Calculations on a (211) slab of Ga2SiSe (#122) with r2SCAN+rVV10 yield a specific surface energy of 0.89 J/m^2.

Calculations on a (10-10) slab of Lu3Pt4 (#148) with r2SCAN meta-GGA yield a specific surface energy of 1.41 J/m^2.

With r2SCAN+rVV10, we obtain for a (010) slab of InAl2N3 (#36) a specific surface energy of 2.23 J/m^2.

With r2SCAN meta-GGA, we obtain for a (101) slab of LaCuSb2 (#129) a specific surface energy of 0.74 J/m^2.

Calculations on a (10-14) slab of Sr3Ta4O12F2 (#166) with r2SCAN meta-GGA yield a specific surface energy of 1.23 J/m^2.

Calculations on a (221) slab of Fe3Co (#123) with RPBE yield a specific surface energy of 2.35 J/m^2.

Calculations on a (112) slab of Rb3MnBr5 (#140) with r2SCAN meta-GGA yield a specific surface energy of 0.18 J/m^2.

Calculations on a (015) slab of V5GaC2 (#71) with r2SCAN meta-GGA yield a specific surface energy of 2.82 J/m^2.

With DFT (PBEsol), we obtain for a (211) slab of LiRh2Si2 (#127) a specific surface energy of 1.52 J/m^2.

Calculations on a (110) slab of HfNb2Re (#71) with r2SCAN meta-GGA yield a specific surface energy of 2.74 J/m^2.

Calculations on a (132) slab of Mn6Co5Ge (#65) with r2SCAN meta-GGA yield a specific surface energy of 2.15 J/m^2.

With r2SCAN meta-GGA, we obtain for a (103) slab of Cd2SnSiP4 (#82) (remark: may be polar) a specific surface energy of 0.84 J/m^2.

Calculations on a (010) slab of CdSiN2 (#33) with r2SCAN meta-GGA yield a specific surface energy of 1.91 J/m^2.

With r2SCAN meta-GGA, we obtain for the (11-20) surface of ScPt2B (P6222) a specific surface energy of 1.87 J/m^2.

Calculations on the (010) surface of Ba8Sr7CaBi8In8O48 (P1) with r2SCAN meta-GGA (remark: may be polar) yield a specific surface energy of 1.08 J/m^2.

Calculations on the (31-2) surface of Mg4ZnO5 (C2/m) with r2SCAN meta-GGA yield a specific surface energy of 1.03 J/m^2.